r²SCAN+rVV10 run on TiSi(001) [Pnma] on a ZnTe(110) [F4̄3m] substrate finished: d_min (film–substrate) = 2.43 Å, interface dipole barrier = -0.420 eV
r²SCAN+rVV10 run on Au(110) [Fm3̄m] on a P₂O₅(100) [Pnma] substrate finished: d_min (film–substrate) = 2.72 Å, interface dipole barrier = 0.249 eV
r²SCAN+rVV10 run on Au(100) [Fm3̄m] on a BAs(100) [F4̄3m] substrate, lattice match 4 finished: d_min (film–substrate) = 2.19 Å
r²SCAN+rVV10 run on W₅Si₃(100) [I4/mcm] on an AlGaN₂(010) [Pmc2₁] [wurtzite (10-10)] substrate finished: d_min (film–substrate) = 1.91 Å, interface dipole barrier = 0.113 eV
r²SCAN+rVV10 run on F-43m GaP(111)B on R3m InSe(0001) finished: d_min (film–substrate) = 3.65 Å, interface dipole barrier = 0.167 eV
r²SCAN+rVV10 run on Im-3m Mo(100) on Cmce Ba2PdF6(100) finished: d_min (film–substrate) = 2.05 Å, interface dipole barrier = -0.839 eV
r²SCAN+rVV10 run on Bi₄Se₃(0001) [R3̄m] on a Li₃NbO₄(110) [I4̄3m] substrate finished: d_min (film–substrate) = 2.89 Å, interface dipole barrier = 0.235 eV
r²SCAN+rVV10 run on Ti₅Te₄(100) [I4/m] on a Ba₃As₂O₈(0001) [R3̄m] substrate finished: d_min (film–substrate) = 3.19 Å, interface dipole barrier = 0.609 eV
r²SCAN+rVV10 run on Au(111) [Fm3̄m] on a HfO₂(001) [P4₂/nmc] substrate finished: d_min (film–substrate) = 2.36 Å, interface dipole barrier = 0.157 eV
r²SCAN+rVV10 run on CoGa(110) [Pm3̄m] on a WSe₂(0001) [P6₃/mmc] substrate finished: d_min (film–substrate) = 2.42 Å, interface dipole barrier = 0.726 eV
r²SCAN+rVV10 run on P63/mmc Er(10-11) on R-3m CdCl2(0001) finished: d_min (film–substrate) = 2.63 Å, interface dipole barrier = -0.444 eV
r²SCAN+rVV10 run on WSe₂(0001) [P6₃/mmc] on a B(101̄1) [R3̄m] substrate finished: d_min (film–substrate) = 2.20 Å, interface dipole barrier = -0.372 eV